Simulation summary

Compound & Space group & Functional & Tuned short-range Hartree–Fock exchange fraction [%] & Wannier spread Ω of the orbital used for tuning [Å²] \\
\hline
ZrNF (zirconium nitride fluoride) & P2$_{1}$/c & an optimally tuned hybrid (PBE-based) & 17.0 & 1.91 \\
Sn2Sb2Se5 & P-3m1 & an optimally tuned hybrid (PBE-based) & 19.5 & 4.35 \\
half-Heusler lithium zinc arsenide & - & an optimally tuned hybrid (PBE-based) & 27.0 & 3.69 \\
Zn4O3Te & I-42m & an optimally tuned hybrid (PBE-based) & 35.4 & 2.64 \\
Cs4In2S5 & P-1 & an optimally tuned hybrid (PBE-based) & 33.2 & 2.72 \\
Ba4Nb2WO12 & R3m & an optimally tuned hybrid (PBE-based) & 23.0 & 1.44 \\
BaZnO$_{2}$ (barium zincate) & P3$_{1}$21 & an optimally tuned hybrid (PBE-based) & 24.3 & 1.55 \\
AgCN (silver cyanide) & R3m & an optimally tuned hybrid (PBE-based) & 38.2 & 1.64 \\
MgCdSi$_{2}$As$_{4}$ & I$\bar{4}$ & an optimally tuned hybrid (PBE-based) & 27.1 & 3.28 \\
Ca$_{3}$AlAs$_{3}$ & Pnma & an optimally tuned hybrid (PBE-based) & 32.7 & 3.20 \\
AgCuZnSiTe$_{4}$ & I$\bar{4}$ & an optimally tuned hybrid (PBE-based) & 31.2 & 3.18 \\
Ga3SiCN3 & Pm & an optimally tuned hybrid (PBE-based) & 25.1 & 2.24 \\
Mg$_{2}$GaSbO$_{6}$ & R3 & an optimally tuned hybrid (PBE-based) & 28.2 & 0.90 \\
GaSiTe & R-3m & an optimally tuned hybrid (PBE-based) & 31.3 & 2.13 \\
In$_{3}$O$_{3}$(BO$_{3}$) & Cm & an optimally tuned hybrid (PBE-based) & 23.9 & 1.41 \\
Ba$_{3}$(AsO$_{4}$)$_{2}$ (barium orthoarsenate) & R$\bar{3}$m & an optimally tuned hybrid (PBE-based) & 29.4 & 2.08 \\
Ca(SH)Br & P6$_{3}$mc & an optimally tuned hybrid (PBE-based) & 45.8 & 1.84 \\
SnB$_{4}$S$_{7}$ & Pmn2$_{1}$ & an optimally tuned hybrid (PBE-based) & 28.8 & 1.97 \\
ZnGeTeO6 & P312 & an optimally tuned hybrid (PBE-based) & 25.8 & 0.84 \\
LaCuSe$_{2}$ & P2$_{1}$/c & an optimally tuned hybrid (PBE-based) & 31.8 & 2.83 \\
CuAlTe$_{2}$ (copper aluminum telluride) & I$\bar{4}$2d & an optimally tuned hybrid (PBE-based) & 25.8 & 5.46 \\
Zr3Ni3Sb4 & I-43d & an optimally tuned hybrid (PBE-based) & 15.7 & 5.59 \\
LiNbO3-type lithium tantalate & - & an optimally tuned hybrid (PBE-based) & 25.7 & 1.07 \\
CaBi$_{2}$Se$_{4}$ & R$\bar{3}$m & an optimally tuned hybrid (PBE-based) & 28.7 & 3.34 \\
cubic zirconium oxide & - & an optimally tuned hybrid (PBE-based) & 24.1 & 1.23 \\
BaMg$_{2}$F$_{6}$ & P4/mmm & an optimally tuned hybrid (PBE-based) & 51.6 & 0.55 \\
Pb(SeH)I & P6$_{3}$mc & an optimally tuned hybrid (PBE-based) & 36.3 & 3.81 \\
HgIn$_{2}$O$_{4}$ & Fd$\bar{3}$m & an optimally tuned hybrid (PBE-based) & 20.7 & 1.47 \\
TlMgAsO$_{4}$·6H$_{2}$O & Pmn2$_{1}$ & an optimally tuned hybrid (PBE-based) & 29.1 & 2.69 \\
CuIn$_{5}$S$_{8}$ & F$\bar{4}$3m & an optimally tuned hybrid (PBE-based) & 24.2 & 2.58 \\
Cd$_{2}$Ge$_{2}$As$_{3}$P & C2 & an optimally tuned hybrid (PBE-based) & 23.0 & 3.98 \\
smithsonite (ZnCO3) & R-3c & an optimally tuned hybrid (PBE-based) & 31.5 & 0.98 \\